finite-field PBEsol run on amorphous SiO2 with a surface OH density of 4.1 nm⁻², those unreacted O-H bonds that were held in place (3 per cell) around the step O-H* + Si(nPr)(OMe)3 → O-Si(nPr)(OMe)2* + MeOH, slab model with a cell area of 1.5 nm² (remark: not checked against measurements; one small patch, and a learned potential made the glass; another conformer than in r2SCAN+rVV10; each bond is taken as a local mode) finished: ΣI_IR of their stretches (before the step, E ∥ surface normal) = 24 km/mol